## HoMoO4Br (space group #2)
DFT (r2SCAN) results
Pugh's ductility index (B/G): 2.02
compressional wave velocity: 3.96 km/s
transverse wave speed cT: 2.16 km/s
average acoustic velocity: 2.41 km/s
Debye characteristic temperature: 277 K
glass limit of κ_lat: 0.68 W m-1 K-1

## RbPrHP3O10 (space group #2)
DFT (r2SCAN) results
Pugh's ductility index (B/G): 1.64
compressional wave velocity: 4.39 km/s
transverse wave speed cT: 2.55 km/s
average acoustic velocity: 2.82 km/s
Debye characteristic temperature: 349 K
glass limit of κ_lat: 0.91 W m-1 K-1